[DFT (r2SCAN)] a-InGaZnO4 at a low density of 5.53 g/cm³, O atom (bonded to 2 In and 1 Zn; 3.04 Å from the defect) at interstitial H (charge -1; as H on metal; nearest metals Zn at 1.7 Å, In at 1.9 Å, Zn at 3.0 Å, Ga at 3.3 Å and Ga at 3.5 Å) (remark: such values missed their lab check; a learned potential made the glass; usually not the lowest form at this charge): quadrupole coupling C_Q of ¹⁷O = 3.83 MHz, field-gradient asymmetry η = 0.87